Calculated properties

rhombohedral LuKS$_{2}$ in No. 166, (11$\bar{2}$0)-oriented surface, d$_{slab}$ = 8.0 Å by PBEsol -> electron affinity χ 2.1 eV
hexagonal Sr$_{2}$BaCl$_{6}$ in No. 174 by PBE+D4 -> cell volume per atom 27 Å^3/atom